Computed values

At the PBEsol ΔSCF on r2SCAN+rVV10 geometries level, a surface Hf atom (bonded to 6 O; 0.7 Å below the adsorbate-free surface's top heavy atom) beside intact adsorbed Mo(CO)6 on pristine (001) facet of m-HfO$_{2}$ (θ = 0.95 nm⁻²) (remark: its lab check passed, but had no case like this; the surface is metastable, as it has a lower form; its calibration, in a metal, may not carry over; a bond of the surface opens; less sure for a transition metal in a compound) shows a BE(Hf 4f7/2) relative to E$_{vac}$ of the surface prior to adsorption (single-line experimental calibration) of 21.32 eV. According to r2SCAN ΔSCF on r2SCAN+rVV10 geometries, a Hf atom (in HfI3; bonded to 3 I, and to 4 Si and 3 Co of the surface) of reacted HfI4 (split into HfI3 (on Co and Si) and I (on Co and Si)) on (111)-oriented CoSi$_{2}$ with a bare surface ending in the atomic planes Si, Co, Si (θ = 0.91 nm⁻²) (remark: its lab check passed, but had no case like this; its calibration, in a metal, may not carry over; other products may be lower; less sure for a transition metal in a compound) has a Hf 4f7/2 binding energy (referenced to the Fermi level, calibrated to one measured line) of 15.45 eV. At the HSE06 ΔSCF on r2SCAN+rVV10 geometries level, a Hf atom (in C8H25HfN4; bonded to 4 N, and to 2 O of the surface) of reacted Hf(NMe2)4 (turned into C8H26HfN4O (with H2O from the slab, on Ge and O)) on germanium (100) surface (2×1) whose dimers each carry one hydrogen atom and one OH group, with all the groups on the same side of the row (θ = 0.78 nm⁻²) (remark: its lab check passed, but had no case like this; its calibration, in a metal, may not carry over; other products may be lower; less sure for a transition metal in a compound) shows a BE(Hf 4f7/2) relative to E$_{vac}$ of the surface prior to adsorption (single-line experimental calibration) of 19.96 eV. At the r2SCAN ΔSCF on r2SCAN+rVV10 geometries level, a Hf atom (in a molecule with no bond to the surface; bonded to 4 N) of intact adsorbed Hf(NEt2)4 on α-cristobalite SiO$_{2}$(101) surface with 2.4 OSi(CH3)3 and 2.4 OH groups per nm² (θ = 0.61 nm⁻²) (remark: its lab check passed, but had no case like this; one of several forms of this termination; its calibration, in a metal, may not carry over; less sure for a transition metal in a compound) shows a BE(Hf 4f7/2) relative to E$_{vac}$ of the surface prior to adsorption (single-line experimental calibration) of 19.45 eV. At the PBEsol ΔSCF on r2SCAN+rVV10 geometries level, a Hf atom (in Cl4Hf; bonded to 4 Cl, and to 2 S of the surface) of reacted HfCl4 (turned into Cl4H2HfS (with H2S from the slab, on S and Zn)) on zinc-blende ZnS(110), with one H2S for each top Zn, a third of them split into SH and H (coverage 0.82 per nm²) (remark: its lab check passed, but had no case like this; the surface is metastable, as it has a lower form; its calibration, in a metal, may not carry over; other products may be lower; less sure, as electrons probably drifted into a level that the hole pulls down; less sure for a transition metal in a compound) shows a BE(Hf 4f7/2) relative to E$_{vac}$ of the surface prior to adsorption (single-line experimental calibration) of 21.68 eV. At the PBEsol ΔSCF on r2SCAN+rVV10 geometries level, a Hf atom (bonded to 4 Br, and to 2 N of the surface) of intact adsorbed HfBr4 on a-Si$_{2}$N$_{2}$O whose surface holds 1.7 NH$_{2}$, 3.4 OH and 3.4 NH per nm² (θ = 0.85 nm⁻²) (remark: its lab check passed, but had no case like this; one small patch, and a learned potential made the glass; the surface is metastable, as it has a lower form; its calibration, in a metal, may not carry over; less sure for a transition metal in a compound) shows a BE(Hf 4f7/2) relative to E$_{vac}$ of the surface prior to adsorption (single-line experimental calibration) of 21.68 eV. According to PBEsol ΔSCF on r2SCAN+rVV10 geometries, a Hf atom (in Cl3Hf; bonded to 3 Cl, and to C of the surface) of the adsorbed product of the step C-H* + HfCl4 → C-HfCl3* + HCl on diamond(111) face saturated with one H per topmost C atom (θ = 1.14 nm⁻²) (remark: its lab check passed, but had no case like this; its calibration, in a metal, may not carry over; the product may have lower forms; less sure, as electrons probably drifted into a level that the hole pulls down; less sure for a transition metal in a compound) has a BE(Hf 4f7/2) relative to E$_{vac}$ of the surface prior to adsorption (single-line experimental calibration) of 21.21 eV.